Simulation summary

Cd2SnGeAs4 (I-4, no. 82); r2SCAN+rVV10; vibrational free energy (50 K) 27 meV/atom; vibrational free energy (100 K) 21 meV/atom; vibrational free energy (200 K) -2 meV/atom; vibrational free energy (298 K) -37 meV/atom; vibrational free energy (600 K) -185 meV/atom; vibrational free energy (1000 K) -442 meV/atom
RbMgScBr6 (P-31c, no. 163); r2SCAN+rVV10; vibrational free energy (50 K) 21 meV/atom; vibrational free energy (100 K) 13 meV/atom; vibrational free energy (200 K) -17 meV/atom; vibrational free energy (298 K) -58 meV/atom; vibrational free energy (600 K) -227 meV/atom; vibrational free energy (1000 K) -512 meV/atom
Ba2GeSb4S10 (P4_2/mbc, no. 135); r2SCAN+rVV10; vibrational free energy (50 K) 32 meV/atom; vibrational free energy (100 K) 27 meV/atom; vibrational free energy (200 K) 6 meV/atom; vibrational free energy (298 K) -26 meV/atom; vibrational free energy (600 K) -166 meV/atom; vibrational free energy (1000 K) -410 meV/atom
Eu4OCl6 (P6_3mc, no. 186); r2SCAN+rVV10; vibrational free energy (50 K) 27 meV/atom; vibrational free energy (100 K) 22 meV/atom; vibrational free energy (200 K) -1 meV/atom; vibrational free energy (298 K) -36 meV/atom; vibrational free energy (600 K) -184 meV/atom; vibrational free energy (1000 K) -439 meV/atom
MnGaSe3 (Pnma, no. 62); DFT (r2SCAN); vibrational free energy (50 K) 27 meV/atom; vibrational free energy (100 K) 21 meV/atom; vibrational free energy (200 K) -2 meV/atom; vibrational free energy (298 K) -35 meV/atom; vibrational free energy (600 K) -183 meV/atom; vibrational free energy (1000 K) -438 meV/atom
monoclinic CsSnCl3 (P21/c); r2SCAN+rVV10; vibrational free energy (50 K) 19 meV/atom; vibrational free energy (100 K) 10 meV/atom; vibrational free energy (200 K) -21 meV/atom; vibrational free energy (298 K) -64 meV/atom; vibrational free energy (600 K) -238 meV/atom; vibrational free energy (1000 K) -530 meV/atom
Sr2AuSb (Fm-3m, no. 225); r2SCAN+rVV10; vibrational free energy (50 K) 13 meV/atom; vibrational free energy (100 K) 3 meV/atom; vibrational free energy (200 K) -32 meV/atom; vibrational free energy (298 K) -79 meV/atom; vibrational free energy (600 K) -269 meV/atom; vibrational free energy (1000 K) -581 meV/atom
SrZnCoF6 (P-31c); r2SCAN+U; vibrational free energy (50 K) 44 meV/atom; vibrational free energy (100 K) 42 meV/atom; vibrational free energy (200 K) 28 meV/atom; vibrational free energy (298 K) 4 meV/atom; vibrational free energy (600 K) -108 meV/atom; vibrational free energy (1000 K) -315 meV/atom